Calculated properties

## cubic SrNbO3, relaxed using the r2SCAN functional
DFT (r2SCAN) results
mean Fermi velocity: 6.99 ×10⁵ m/s

## SrPdSn3 (I4mm), relaxed using the r2SCAN functional
DFT (r2SCAN) results
mean Fermi velocity: 8.39 ×10⁵ m/s